Computed values

compound  symmetry  case  functional  remark  log₁₀ c_eq (dissolved Br atoms per host atom, T = 100 °C)  log₁₀ c_eq (dissolved Br atoms per host atom, T = 400 °C)  log₁₀ c_eq (dissolved Br atoms per host atom, T = 800 °C)
Pd  Fm3̄m, No. 225  interstitial Br atom (Brᵢ), at 1 bar Br₂, assuming no compound formation  PBEsol on rescaled r2SCAN geometries  not checked against measurements; run without spin, though r2SCAN would give the crystal moments; the small cell strains the interstitial, raising its energy  -62.2  -36.7  -24.9
TiSi₂  Cmcm, No. 63  interstitial Br atom (Brᵢ), Br_Si plus the kicked-out Si atom, p_HBr = p_H₂ = 1 bar, competing compounds not considered  r2SCAN+rVV10 on rescaled r2SCAN geometries  not checked against measurements; the lowest interstitial has a host atom off its site, which may take a high barrier to reach  -110.4  -63.5  -41.6